First-principles data

N₂H₄* + F* → NH₂NH* + HF* on Mo(110) | rev-vdW-DF2 | N-H bond length in the transition state (breaking bond) 1.47 Å | length of the forming H-F bond in the transition state 1.08 Å | imaginary frequency of the transition state (magnitude, rigid slab) 260 cm-1 | q_ads(TS), net Bader charge -0.65 e | zero-point energy correction to the forward activation energy -0.11 eV
the reaction Ti(NH2)I3* → Ti(NH)I3* + H* on N/Ti-terminated TiN(100) | rev-vdW-DF2 | N-H bond length in the transition state (breaking bond) 1.39 Å | imaginary frequency of the transition state (magnitude, rigid slab) 1475 cm-1 | q_ads(TS), net Bader charge -0.58 e | zero-point energy correction to the forward activation energy -0.16 eV